Simulation summary

| formula | system | functional | remark | result |
|---|---|---|---|---|
| HfO2 (amorphous, 6.7 surface OH per nm²) | Si atom (in SiH2; bonded to 2 H, and to 2 O of the surface) of reacted SiH2 (turned into H3OSi (with OH from the slab, on O)), adsorbate coverage of 0.84 per nm² | r²SCAN+rVV10 | one small patch, and a learned potential made the glass; other products may be lower | shortest bond length Si-H 1.47 Å; longest bond length Si-H 1.49 Å; shortest bond length Si-O (to the surface) 1.63 Å; longest bond length Si-O (to the surface) 1.66 Å; height above the adsorbate-free surface's top heavy atom -0.3 Å |
| bare Rh(111) | Si atom (in a molecule with no bond to the surface; bonded to 3 H and N) of intact adsorbed SiH3(NiPr2), coverage 1.01 per nm² | r²SCAN+rVV10 | at best metastable, as a reacted form is lower | shortest bond length Si-H 1.48 Å; longest bond length Si-H 1.49 Å; bond length Si-N 1.72 Å; height above the adsorbate-free surface's top heavy atom 5.9 Å |
| bare InP(110) | Si atom (in H2ISi; bonded to 2 H and I, and to P of the surface) of reacted SiH2I2 (split into H2ISi (on In and P) and I (on In)), coverage 0.68 per nm² | r²SCAN+rVV10 | other products may be lower | shortest bond length Si-H 1.48 Å; longest bond length Si-H 1.49 Å; bond length Si-I 2.50 Å; bond length Si-P (to the surface) 2.21 Å; height above the adsorbate-free surface's top heavy atom 1.3 Å |